{"formula": "a-InZnO (In:Zn = 2:1)", "case": "O atom (neighbours In at 2.03 Å (which has 5 O), In at 2.15 Å (6 O), In at 2.18 Å (6 O)), defect-free quenched configuration #5, spectral broadening 1 eV, measured ZnO peak used as the energy calibration standard", "xc": "r2SCAN with half a core hole", "remark": "such values missed their lab check; a learned potential made the glass", "onset of the O K-edge absorption (where the cross-section reaches 0.25 Mb) [eV]": 530.82, "centroid of the O K-edge absorption (over 528 to 548 eV) [eV]": 538.49, "peak energy of the O K-edge absorption (1st of 4 peaks) [eV]": 533.4, "peak energy of the O K-edge absorption (2nd of 4 peaks) [eV]": 537.7, "peak energy of the O K-edge absorption (3rd of 4 peaks) [eV]": 539.9, "peak energy of the O K-edge absorption (4th of 4 peaks) [eV]": 546.4}
{"formula": "aqueous-phase acidic Si–Br hydrolysis with H3O⁺ in a Si(SiH3)3–Br cluster representing silicon after halogen etching", "case": "with 1 more explicit water and 1 M etchant, adduct-forming associative path", "xc": "B3LYP-D4/C-PCM", "remark": "this method missed its lab check; rough, as its top isn't a saddle; with so few waters the barrier may be far off", "Gibbs energy rise at 25 °C (between the two points that set ωB97M-V's barrier) [kJ/mol]": 120.7}
{"formula": "perovskite BaTiO3 with 4 Na for Ba and 4 Nb for Ti in 8 formula units", "case": "one quasi-random cell, stress-free, space group Cc", "xc": "HSE06 on r2SCAN+rVV10 geometries", "remark": "not checked against measurements", "theoretical band gap [eV]": 3.2}
{"formula": "OH-functionalized silicon (111) with a single Si-OH bond at each outermost atom", "case": "etch step (*Si)3Si(OH) + HF(g) + HF(g) → (*Si)2SiF(OH) + *SiH + HF(g) (HF breaking the Si-Si back bond, with a second HF as the proton's relay), 1.15 nm² surface cell", "xc": "transition-state theory on rev-vdW-DF2//r2SCAN+rVV10", "remark": "r2SCAN+rVV10 missed its lab check on barriers", "log10 of the rate constant of crossing the barrier in s⁻¹ (from the adsorbed state, 25 °C)": -17.5, "log10 of the rate constant of crossing the barrier in s⁻¹ (from the adsorbed state, 250 °C)": -3.9, "log10 of the rate constant of crossing the barrier in s⁻¹ (from the adsorbed state, 600 °C)": 3.5}
{"formula": "wurtzite-type AlN with indium substituted on 4.17% and lutetium on 4.17% of the cation sites", "case": "no applied stress, one quasirandom Al44In2Lu2N48 supercell, single-domain homogeneous reversal by way of the h-BN-type structure", "xc": "r2SCAN+rVV10", "remark": "not checked against measurements", "switching barrier [meV per formula unit]": 234.5, "energy of the reversed state relative to the start, with the dopants left in place [meV per formula unit]": 2.1, "spontaneous polarization (half the charge switched along c) [μC/cm²]": 130.5}
{"formula": "wurtzite AlN", "sg": "P63mc", "case": "C on N's site next to interstitial H, charge +4, C1 symmetry, atom: the defect's C, with 1 H, 2 N and 2 Al as neighbours", "xc": "DFT-r2SCAN", "remark": "the structure may be metastable in r2SCAN", "on-site force constant (stiffest axis, with all other atoms held) [eV/Å²]": 53.8, "on-site force constant (middle axis, with all other atoms held) [eV/Å²]": 28.2, "on-site force constant (softest axis, with all other atoms held) [eV/Å²]": 12.3}
{"formula": "CH2C(O)O + O → CHC(O)O + OH reaction with all species adsorbed on Rh(100)", "xc": "RPBE//rev-vdW-DF2", "remark": "not checked against measurements", "reaction energy (each species adsorbed separately) [eV]": -0.10}
{"formula": "O interstitial near the o-Hf0.5Zr0.5O2(100)/a-SiO2 interface", "case": "a-SiO2, 0.8 Å from interface 2, bonding 1 O + 1 Si (charge +2) / 1 Hf + 2 Si (charge -2)", "xc": "DFT-HSE06", "remark": "one site in one model; a metastable level; not converged with the cell's size; this method missed its lab check", "transition level above valence band of orthorhombic Hf0.5Zr0.5O2 (-1/-2) [eV]": 2.24, "transition level below conduction band of orthorhombic Hf0.5Zr0.5O2 (-1/-2) [eV]": 3.33, "transition level above valence band of amorphous SiO2 (-1/-2) [eV]": 2.71, "transition level below conduction band of amorphous SiO2 (-1/-2) [eV]": 4.76}